| Formula | Space group | System | Method | Remark | Result |
|---|---|---|---|---|---|
| Cu$_2$CdTiTe$_4$ | No. 111 | - | DFT-r2SCAN | - | V/N 29.4 Å³/atom |
| Ca$_3$Ga$_2$Si$_3$O$_{12}$ | No. 230 | - | DFT-HSE06 | - | calculated direct gap E$_g$^dir 6.44 eV |
| KVBr$_6$ | No. 15 | - | r²SCAN+rVV10 | - | static k value 43.4 |
| TlWO$_3$ | No. 221 | - | DFT-r2SCAN | the magnetic order is undecided | maximum atomic magnetic moment μ$_{max}$ 0.06 μ_B; saturation magnetic polarisation J$_s$ 0.02 T; spin polarization ratio at the Fermi energy (absolute value) 3 %; energy gain of the FM state over the most stable alternative spin configuration 1 meV per magnetic atom |
| BaH$_2$S$_2$ | No. 166 | - | DFT-HSE06 | - | calculated direct gap E$_g$^dir 4.14 eV |
| Li$_3$Lu$_2$Te$_4$ | No. 166 | wavelength: 633, thickness: 10 | DFT-r2SCAN | - | CIELAB red–green component 0.00; CIE b* -13; C* 13; planar-surface α$_s$ 72 %; daylight transmittance at a film thickness of 10 nm 84 %; hyperbolic window width ΔE 0.50 eV |
| SrCd$_2$In$_2$ | No. 139 | wavelength: 300, thickness: 10 | PBEsol, for the best-conducting or the mean polarisation | - | lowest plasmon energy ħω_p (highest-conductivity or averaged polarization) 9.65 eV |
| Ho2ZnTiO6 | P21/m | - | DFT-r2SCAN | - | V/N 11.2 Å³/atom |
| Cd$_3$Zn$_2$(PO$_4$)$_2$ | No. 14 | - | r²SCAN+rVV10 with independent particles and HSE06's gap, at 589 nm | - | birefringence at 589 nm (if below the direct band gap) 0.976; sub-direct-gap refractive index n(589 nm) 2.52 |
| HfH | P42/mmc | - | DFT-r2SCAN | - | crystallographic density D$_x$ 12.07 g/cm3; energy above the lowest-energy combination of other phases -13 meV atom⁻¹; DOS at E$_F$ 0.35 per eV per atom |
| AgScS$_2$ | No. 227 | - | DFT-HSE06 | - | calculated direct gap E$_g$^dir 2.74 eV; crystallographic density D$_x$ 4.63 g/cm3 |
| KI$_2$O$_5$F | No. 8 | - | DFT-r2SCAN | - | electronic dielectric constant 3.23 |